| Formula | Case | Theory | Remark | Lower estimate of log10 of the relative uptake rate, Co(0001) vs. SiOCH, at T = 150 °C | Upper end of the range of log10(rate on Co(0001) / rate on SiOCH) for uptake at 150 °C |
|---|---|---|---|---|---|
| bare Co(0001) versus methylated amorphous SiO2 (a model of SiOCH), with 2.8 Si-CH3 and 1.4 OH per nm² | initial uptake of bis(ethylcyclopentadienyl)ruthenium after the inhibitor butanal (100 Pa; a layer with a one-molecule gap in each cell wherever it stays), precursor at 10 Pa | transition-state theory on optB88-vdW//r2SCAN+rVV10 (no better than guessing on published processes) | r2SCAN+rVV10 missed its lab check on sticking probabilities; first steps on ideal surfaces, not a film's selectivity; one patch of a glass that a learned potential made; the limits are for a further step that takes 1 s or no time; the slab may have a lower form; this approach missed its lab check on selectivity; uptake on Co(0001) is rough; uptake on SiOCH may be too high | -1.6 | 2.1 |